First-principles data

1. trigonal HfTi4VN6 in P3m1: r2SCAN formation energy -1.8 eV/atom
2. monoclinic In3GaSe4 in Pm, two-dimensional crystal, 2-layer-thick film: HSE06 computed smallest direct gap 1.894 eV
3. rhombohedral GaAlAsSb in R3m: r2SCAN (remark: doubtful: it includes the strain energy of another functional's geometry) formation energy -0.4 eV/atom
4. trigonal Cd2STe in P3m1: HSE03 computed band gap 0.7 eV